Calculated properties

compound	space group	case	theory	result
monoclinic Sr3In4Ga2(010)	#12	9.7 Å film	DFT (PBEsol)	surface energy σ 0.77 J/m^2
Ga3AlNP3	Pmm2	In substituting for Ga (site 3 of 3), 1 in 12	hybrid DFT (HSE06)	calculated widest gap in the density of states around EF 1.537 eV; calculated gap between the highest occupied and lowest unoccupied levels 1.537 eV